Calculated properties

* non-crystalline InGaZnO₄ formed by cooling at 270 kelvin per picosecond, O atom (bonded to 1 In and 2 Ga at 1.87 to 2.23 Å), pristine, quenched model 1: r²SCAN (remark: such values missed their lab check; a learned potential made the glass) quadrupole coupling C_Q of ¹⁷O 3.71 MHz, field-gradient asymmetry η 0.62